At the MACE-MPA-0 (machine-learned potential) level, LiBS2 in R3m shows a lowest optical phonon at the zone centre (negative if imaginary) of 108.1 cm⁻¹.